Simulation summary

[derived from AMSET without the carriers' screening of phonons (r²SCAN's bands fitted to HSE06's, with spin-orbit coupling), and from the phonons' Boltzmann equation (r²SCAN+rVV10)] Cu6HfTaTe7I (space group R3m), temperature: 300, bands: hse06, carriers: electrons, doping: 19: peak n-type ZT at room temperature with the calculated lattice thermal conductivity = 0.30
[derived from AMSET without the carriers' screening of phonons (r²SCAN's bands fitted to HSE06's, with spin-orbit coupling), and from the phonons' Boltzmann equation (r²SCAN)] BaSnGeSbAs (space group R3m): peak n-type ZT at room temperature with the calculated lattice thermal conductivity = 0.20
[derived from AMSET without the carriers' screening of phonons (r²SCAN's bands fitted to HSE06's, with spin-orbit coupling), and from the phonons' Boltzmann equation (r²SCAN+rVV10)] CsCu2NbTe4 (space group C2), temperature: 300, bands: hse06, carriers: electrons, doping: 19: peak n-type ZT at room temperature with the calculated lattice thermal conductivity = 0.20
[derived from AMSET without the carriers' screening of phonons (r²SCAN's bands fitted to HSE06's, with spin-orbit coupling), and from the phonons' Boltzmann equation (r²SCAN+rVV10)] AgZnAuSiTe4 (space group I-4), temperature: 300: peak n-type ZT at room temperature with the calculated lattice thermal conductivity = 0.34